| Crystal | Symmetry | System | Method | Remark | Result | observed |
|---|---|---|---|---|---|---|
| Fe2Co4Ni | C2/m | - | PET-OMat-S (machine-learned potential) | - | softest optical mode frequency at q = 0 (negative if unstable) 115.8 cm^-1 | - |
| (001)-oriented rutile-type SiO2 surface | - | film thickness 6.7 Å | PBE | doubtful: it includes the strain energy of another functional's geometry | surface energy per unit area 2.63 J/m² | SiO2 (amorphous): mean surface energy = 0.26 J/m² (296 K, total surface energy, anhydrous, heat of solution) |